[r2SCAN+U] orthorhombic FeGd2O7Sb [Imma, orthorhombic]: formation energy = -2.75 eV/atom
[HSEsol] tetragonal La2BiInO7 (lanthanum bismuth indium oxide) [P4_122, tetragonal]: magnetic moment per atom = 0.00 μB/atom
[r2SCAN+U] tetragonal Mg2O4Ti: magnetic moment per atom = 0.00 μB/atom
[r2SCAN] K3Fe2Co10As36 [P-1]: bulk modulus B0 = 119 GPa
[r2SCAN] hexagonal Na3IrAu2Sn3 intermetallic [P-62m, hexagonal], (10-10) surface plane: surface energy = 0.60 J m-2
[r2SCANh] cubic Ca24O32Sn3Te [Pm-3m, cubic]: magnetic moment per atom = 0.00 μB/atom
[DD-RSH-CAM with spin-orbit coupling] orthorhombic BBeBiO6Si [Pca2_1, orthorhombic]: calculated energy gap = 5.59 eV
[r2SCAN+U] MoO(OH) [Pnma]: density = 5.46 g cm⁻³, ΔE vs. competing phases = -27 meV atom⁻¹
[r2SCAN+rVV10] monoclinic Hf3O10Se2Zr3 [Pc, monoclinic], (210) surface plane: surface energy = 1.55 J m-2
[r2SCAN] tetragonal NaCu2Si2 (sodium copper silicide) [I4/mmm, tetragonal]: shear elastic modulus = 32 GPa, elastic modulus (E) = 86 GPa
[HSE06] orthorhombic B2KNaO10Te2 [Pna2_1, orthorhombic]: calculated min. direct gap = 4.31 eV
[r2SCAN] tetragonal Ba5Tl3O (barium thallium oxide) [P4/nmm, tetragonal], (110) surface plane: E_vac − EF = 2.56 eV
[r2SCAN] tetragonal Sc6V7W2N5 (scandium vanadium tungsten nitride) [P4/nmm, tetragonal]: calculated energy gap = 0.00 eV
[r2SCAN+rVV10, averaged at 300 K] monoclinic PbGaF7 (lead gallium fluoride) [P2_1, monoclinic]: direction-averaged hole mass = 14.87 m_0
[r2SCAN+rVV10] rhombohedral B4Ga3InO12 [R32, rhombohedral]: calculated energy gap = 3.26 eV
[r2SCAN] triclinic Cu5InSe8Si2 [P1, triclinic], (01-1) surface plane: surface energy = 0.33 J m-2